crystal & symmetry & case & measured & functional & remark & result \\
\hline
orthorhombic ordered Ta0.25Nb0.75Sb & Pmm2 & neutral Sb vacancy defect (site 4 of 4), 32-atom supercell & - & DFT (PBE) & - & average outward movement of the atoms coordinating the defect site -0.168 Å; displacement d_max of the most displaced host atom 0.198 Å \\
Co2NiSi6 & P-3m1 & (10-10) surface, 9.8 Å film & - & PET-MAD-S 1.6 (machine-learned potential) & - & surface energy γ 1.98 J/m^2 \\
InAl5N6 & R3 & - & - & HSE03 & - & computed largest Eg near the Fermi energy 4.017 eV; computed HOMO-LUMO gap 4.017 eV \\
B33 NiZr & - & - & - & DFT (PBEsol) & - & N(E) within ~0.2 eV of EF 0.715 states/eV per atom; avg. Fermi velocity vF 3.142 10⁵ m/s \\
L11 CuNi(10-10) surface & - & thickness t = 4.3 Å & - & DFT (PBEsol) & - & avg. NN distance rNN 2.367 Å; z_max − z_min of the slab's atomic positions 3.349 Å; minimum atomic pair distance r_min 2.335 Å \\
β-N4Sn3 & - & - & - & DFT (PBEsol) & - & ΔEf 0.19 eV/atom \\
trigonal AsGaInSb(11-20) surface & P3m1 & thickness t = 4.3 Å & - & DFT (LDA) & - & surface energy γ 0.40 J/m^2 \\
ZnTe & F-43m & (110) surface, 6.4 Å film & ZnTe (F-43m): electron affinity = 3.5 eV (approximate value) & LDA+U & - & conduction band minimum below the vacuum level 3.97 eV \\
monoclinic ordered GaSe0.5S0.5 & C2/m & - & - & DFT (LDA) & - & me* 0.14 m_0 \\
trigonal MgSSeZn & P3m1 & neutral Se vacancy defect (site 4 of 4), 48-atom host supercell, chemical potentials taken from the elemental phases & - & AM05 & doubtful: it includes the strain energy of another functional's geometry & E_f 3.86 eV \\
NiAs-type CrSb(10-10) surface & - & thickness t = 10.3 Å & - & PET-OMat-S (machine-learned potential) & - & surface energy γ 0.89 J/m^2 \\
orthorhombic Pt3Ru & Imm2 & - & - & SevenNet-0 (machine-learned potential) & - & ΔEf 0.08 eV/atom \\